Computed values

tetragonal Sr2TiRuO6 (strontium titanium ruthenium oxide) (I4/m, tetragonal), ε_[001] = -1.5%, uniaxial
functional: SevenNet-0 (machine-learned potential)
E_strained − E_unstrained: 1.617 meV atom⁻¹
σ_uniaxial (tensile > 0): -2.826 GPa

Bi4S3Te3 (R3m), +4.5% biaxial strain in the (001) plane
functional: PET-MAD-S 1.6+D3(BJ) (machine-learned potential)
E_strained − E_unstrained: 26.00 meV atom⁻¹
average in-plane normal stress (+ tensile, − compressive): 2.989 GPa

monoclinic As2Te3 (arsenic telluride) (C2/m, monoclinic), ε_[100] = -0.8%, uniaxial
functional: PBEsol+D3
E_strained − E_unstrained: 0.299 meV atom⁻¹
σ_uniaxial (tensile > 0): -0.409 GPa

alpha-LiAlO2 (R-3m), +1% biaxial strain in the (0001) plane, other dimensions held
functional: GGA-PBEsol
E_strained − E_unstrained: 2.170 meV atom⁻¹
average in-plane normal stress (+ tensile, − compressive): 4.809 GPa

SiSn (Pmma), -1.5% biaxial strain in the (001) plane
functional: PET-MAD-S 1.6 (machine-learned potential)
E_strained − E_unstrained: 3.732 meV atom⁻¹
average in-plane normal stress (+ tensile, − compressive): -1.490 GPa

orthorhombic CoNi3Ge2Si2 (Pmm2, orthorhombic), ε_[010] = -2.4%, uniaxial
functional: PET-OMat-S (machine-learned potential)
remark: doubtful
E_strained − E_unstrained: 0.479 meV atom⁻¹
σ_uniaxial (tensile > 0): -0.554 GPa

trigonal In2GaP3 (indium gallium phosphide) (P3m1, trigonal), ε_[0001] = +0.75%, uniaxial
functional: PET-OMat-S (machine-learned potential)
E_strained − E_unstrained: 0.454 meV atom⁻¹
σ_uniaxial (tensile > 0): 0.825 GPa

rhombohedral Hg5S3Se2 (R3m, rhombohedral), +1% (0001) biaxial strain
functional: PW91
E_strained − E_unstrained: 1.469 meV atom⁻¹
average in-plane normal stress (+ tensile, − compressive): 0.811 GPa